When an In atom (with a share of the trapped electrons; neighbours O at 2.07 and 2.19 Å; nearest metal Zn at 2.67 Å; 1.97 Å from the defect) at an O vacancy holding one H (charge -1; as H on metal; the missing O was bonded to 3 In and 1 Zn; nearest metals Zn at 1.6 Å, In at 2.0 Å, In at 2.3 Å, In at 2.5 Å and Ga at 3.6 Å) in amorphous InGaZnO4 is calculated with LAK ΔSCF on r2SCAN geometries (remark: not checked against measurements; a learned potential made the glass; metals trap two of the electrons, and in HSE06 such forms are almost never as stable as charge +1; without the cell's charged background, about 0.2 eV higher per unit of positive charge), the In 3d binding energy relative to the average for indium in the defect-free film is -0.10 eV.